Computed values

4H-SiC in P63mc, Se on C's site, 4H polytype, charge 0, on the C site with 4 Si at 1.88 to 1.90 Å
functional: r²SCAN
remark: such values missed their lab check; the frozen core may make Si's shifts 10 to 20% too large
initial-state Si 2p core-level binding-energy shift relative to the perfect crystal, averaged over 3 atoms 2.2 Å from the defect center: 0.54 eV
Si 2p XPS binding energy shift from the pristine host (initial-state approximation, one atom 2.5 Å away from the defect center): -0.59 eV